crystal & method & remark & energy cost of forming the defect [eV] \\
\hline
three-coordinate oxygen vacancy neighboring titanium in HfO$_2$ at a relative chemical potential Δμ(O) of −1.6 eV & r2SCAN (Freysoldt) & Fermi level 2 eV below the conduction edge & 4.06 \\
F_3c with Ge and La neighbors in ZrO$_2$ (Δμ(O) = −3.1 eV) & hybrid DFT (HSE06) & Fermi level 2 eV below the conduction edge & 1.24 \\
isolated Ga impurity in Y$_2$O$_3$ at Δμ(O) = −2 eV & r2SCAN (Freysoldt) & Fermi level 2 eV below the conduction edge & 1.04 \\